Computed values

| Formula | System | Functional | Remark | Defect-induced shift in the Zr 3d binding energy of the same atom [eV] |
|---|---|---|---|---|
| amorphous ZrO2 on amorphous Al2O3 | Zr atom (bonded to 6 O at 2.03 to 2.31 Å; 2.5 Å from the defect's centre; 4.1 Å into the amorphous ZrO2 from the interface) at an O vacancy (charge +1; spin moment 1 μB; 5.6 Å into the amorphous ZrO2 from the interface) in a stack | PBEsol ΔSCF on HSE06 geometries | atoms' shifts narrowly missed their lab check; one small model of the interface; the mean of any spin-split line; includes a wider rearrangement of the stack | -0.89 |